When Nb3VO10 (P1) is calculated with mBEEF (remark: doubtful: it includes the strain energy of another functional's geometry), the energy of mixing from Nb2O5 and V2O5 in the C2/m structure is 18.38 meV/atom.
When triclinic NbO5V (P-1) is calculated with r2SCAN+rVV10 (remark: doubtful: it includes the strain energy of another functional's geometry), the energy of mixing from Nb2O5 and V2O5 in the C2/m structure is 20.61 meV/atom.